Computed values

formula  space group  system  functional  remark  result
H interstitial in amorphous In-Ga-Zn-O (In:Ga:Zn = 2:1:1)  -  -  DD-PBE0  a learned potential made the glass; not checked against measurements  standard deviation over sites of the transition level (+1/-1, counting only the hydride at -1) 0.17 eV
polar orthorhombic (Pca21) Hf$_{0.5}$Zr$_{0.5}$O$_2$ with Gd on 6.25% of the cation sites and compensating vacancies on 1.56% of the O sites  -  (001) film at -2% biaxial strain, one quasi-random Hf15Zr15Gd2O63 cell, uniform polarization reversal through the tetragonal structure  r2SCAN+rVV10  -  mean travel of the anions relative to the cations 0.557 Å; effective charge of an anion over its travel -2.03 e
V_OH defect (one H inside an O vacancy) in a-In-Ga-Zn-O with In:Ga:Zn = 1:3:6  -  24 sampled sites that can trap electrons, Fermi level at the conduction band minimum  DD-PBE0  a learned potential made the glass; not checked against measurements  share of sites whose stable charge is +1 62 %; share of sites whose stable charge is -1 38 %
gaseous AlH3(NEtMe2)  -  name: (ethyldimethylamine)trihydridoaluminium (DMEAA)  ωB97M-V//ωB97X-D3(BJ)  not checked against measurements  vertical ionization energy 9.67 eV; adiabatic ionization energy 8.48 eV
Os  P6$_3$/mmc  slip by 1/3[1-100] on the (0001) plane, under 2% tensile biaxial strain in the plane  LDA on r2SCAN geometries  not checked against measurements  unstable stacking fault energy (relaxed only along the normal) 1421 mJ/m²; fault energy after the whole slip (relaxed only along the normal) 894 mJ/m²
amorphous HfO$_2$ with 6.7 OH per 100 Å² of surface  -  reaction O-H* + HfCp(NMe2)3 → O-Hf(C5H5)(NMe2)2* + HNMe2 (HfCp(NMe2)3 = (cyclopentadienyl)tris(dimethylamido)hafnium) at a full inhibitor layer of butylamine (bound by BuNH2 + OH* → C4H10N* + H2O; 4.2 per nm²), less one molecule per cell,, 1.19 nm² cell  ωB97M-V//r2SCAN+rVV10  not checked against measurements; a surface atom is drawn up, over an unknown barrier; one patch of a glass that a learned potential made; the top may be a constrained point on the way into the layer  transition-state energy (relative to the separated reactants) 0.57 eV; shift of the transition-state energy by the inhibitor (inhibited less uninhibited surface, each at its best site) 2.38 eV
an isolated pair of neutral Li and F atoms  -  lowest electronic state found, head-on collision, by centre-of-mass energy  scalar-relativistic MP2  not checked against measurements  distance of closest approach (at 1 eV) 1.020 Å; distance of closest approach (at 3 eV) 0.979 Å; distance of closest approach (at 10 eV) 0.878 Å; distance of closest approach (at 30 eV) 0.719 Å; distance of closest approach (at 100 eV) 0.4595 Å; distance of closest approach (at 300 eV) 0.2936 Å
a-SiO$_2$ functionalized with OH at 4.1 groups/nm²  -  F atom (bonded to Hf; one of 4 alike) of intact adsorbed HfF4, coverage 0.69 per nm²  PBEsol ΔSCF on r2SCAN+rVV10 geometries  its lab check passed, but had no case like this; one small patch, and a learned potential made the glass; the surface is metastable, as it has a lower form  core-level F 1s binding energy (from the vacuum level of the adsorbate-free surface, calibrated to one measured line) 690.56 eV
Ge-doped monoclinic HfO$_2$ (P21/c) with 25% of cation sites substituted  -  stress-free, one quasi-random Hf24Ge8O64 cell  LDA  the monoclinic phase is strongly distorted  mean static permittivity (at fixed strain) 20.2; lowest principal static permittivity (at fixed strain) 15.3; middle principal static permittivity (at fixed strain) 18.8; highest principal static permittivity (at fixed strain) 26.4
reaction SCl$_2$(g) → SCl(g) + Cl(g)  -  -  B2GP-PLYP-D3(BJ)//ωB97X-D3(BJ)  not checked against measurements  bond dissociation energy at 0 K 2.47 eV
dissociative electron capture by gaseous GeH$_2$FCl to give GeH$_2$F + Cl⁻  -  -  B2GP-PLYP-D3(BJ)//ωB97X-D3(BJ)  not checked against measurements  thermochemical threshold energy at 0 K 0.66 eV
2-atom Cu cluster on bare NiSi(010), in the setting Pnma, whose b is the shortest axis  -  lowest form found, including any reaction with the surface  r2SCAN+rVV10  this method missed its lab check; may include a change of the surface itself; it reacts with the surface, and a lower structure may well be missing; the thin slab distorts; the surface is metastable, as it has a lower form  binding energy per atom against isolated adatoms (positive if bound) 0.00 eV; energy per atom relative to the bulk metal -0.12 eV; binding energy per atom against free atoms (positive if bound) 4.25 eV
product complex for the gas-phase ligand-exchange reaction Rh(CH$_2$CHCH$_2$)$_3$ + SiH$_2$Cl$_2$ → Rh(CH$_2$CHCH$_2$)$_2$Cl + SiH$_2$ClCH$_2$CHCH$_2$  -  singlet  ωB97M-V//ωB97X-D3(BJ)  not checked against measurements  enthalpy at 298 K relative to the separated reactants -24.0 kJ/mol
slab model of the monoclinic ZrO$_2$ (110) surface (P21/c, free-standing, 8 cation layers)  -  with 1 × (O replaced by NH) on each face per 39 Å² cell  HSE06 on r2SCAN+rVV10 geometries  not checked against measurements; sensitive to the arrangement of H; the k-mesh can miss a band edge  ionisation energy (mean of both faces) 6.05 eV; electron affinity (mean of both faces) 1.24 eV; calculated band gap (counting any surface states) 4.81 eV
Ca$_5$Pd$_6$Ge$_6$  Im-3m  r2SCAN structure  HSE06 + Boltzmann transport with a constant mean free path  not checked against measurements  transverse orbital magnetoresistance Δρ/ρ (averaged over three axes, with field times mean free path at 100 T nm) 2.5 %; transverse orbital magnetoresistance Δρ/ρ (averaged over three axes, with field times mean free path at 1000 T nm) 57 %; longitudinal orbital magnetoresistance Δρ/ρ (averaged over three axes, with field times mean free path at 100 T nm) 1.3 %; longitudinal orbital magnetoresistance Δρ/ρ (averaged over three axes, with field times mean free path at 1000 T nm) 14 %
loss of NH$_2$ from TiCl(NH$_2$)$_3$ to give TiCl(NH$_2$)$_2$ in the gas phase  -  -  r2SCAN-D4//ωB97X-D3(BJ)  not checked against measurements  bond dissociation energy at 0 K 3.61 eV
gas-phase oxidative-addition pathway from Ru(CO)$_3$ + N$_2$H$_4$ to Ru(NH$_2$)$_2$(CO)$_3$  -  -  PBE0-D3(BJ)//ωB97X-D3(BJ)  the same calculation in ωB97M-V missed its lab check on transition metals' reaction enthalpies  reaction enthalpy at 298 K -229.0 kJ/mol
isolated Si⁰–Zr⁰ atom pair  -  lowest electronic state found, relative to the separate atoms  scalar-relativistic PBE0  not checked against measurements  interaction energy (1.8 Å apart) 0.463 eV; interaction energy (2 Å apart) -1.966 eV; interaction energy (2.2 Å apart) -2.676 eV
bare anatase TiO2(101)  -  O atom (bonded to H and C; donating an H bond to O) of intact adsorbed HCOOH, coverage 0.86 per nm²  HSE06 ΔSCF on r2SCAN+rVV10 geometries  -  core-level O 1s binding energy (from the vacuum level of the adsorbate-free surface, calibrated to one measured line) 539.23 eV; core-level O 1s binding-energy shift (relative to the substrate's own line) 3.58 eV
6-cation-layer free-standing (100) slab of C2/m θ-Al$_2$O$_3$  -  indexed on a 11.8 × 2.9 × 5.6 Å cell, bare  HSE06 on r2SCAN+rVV10 geometries  not checked against measurements; the k-mesh can miss a band edge  electron affinity (from the bulk band edge, mean of both faces) 1.20 eV
diamond cubic Si  Fd-3m  Fe on Si's site, net spin 4 μB at charge 0 and 5 μB at charge -1  r2SCAN  the spin is unsure; such values missed their lab check  relaxation energy (charge 0, from the geometry of charge -1) 0.05 eV; Huang Rhys factor (charge 0, from the geometry of charge -1) 2.9; effective phonon energy (charge 0, along the 0/-1 configuration coordinate) 19 meV; relaxation energy (charge -1, from the geometry of charge 0) 0.07 eV; Huang Rhys factor (charge -1, from the geometry of charge 0) 3.5; effective phonon energy (charge -1, along the 0/-1 configuration coordinate) 20 meV
the gas-phase dissociative ionization e⁻ + EtOH → OEt + H⁺ + 2 e⁻  -  parent molecule: ethanol  B2GP-PLYP-D3(BJ)//ωB97X-D3(BJ)  this method's mean absolute error is over its lab check's limit; a structure keeps a stray imaginary mode  thermochemical threshold energy at 0 K 17.89 eV
gaseous W(OMe)5  -  -  PBE0-D3(BJ)  -  dipole moment 1.21 D; HOMO energy -4.72 eV; calculated HOMO-LUMO gap 3.36 eV; zero-point energy 550.2 kJ/mol; standard entropy at 298 K 581 J/(mol K); harmonic wavenumber of the strongest infrared band 1103 cm-1
gas-phase dissociative electron attachment e⁻ + InMe2(NH2) → InMe(NH2)⁻ + CH3  -  -  CCSD(T)//ωB97X-D3(BJ)  not checked against measurements; a structure keeps a stray imaginary mode  thermochemical threshold energy at 0 K 1.19 eV